First-principles data

## FePd2Al3 (P-3m1)
PBEsol results
remark: not the ground state
E_mix (ref. FeAl and PdAl, both Pm3̄m): 40.93 meV/atom
νH: 0.318
vL (polycrystal): 5.858 km/s
transverse elastic wave velocity in the polycrystal: 3.024 km/s
elastic Debye temperature θD: 425.6 K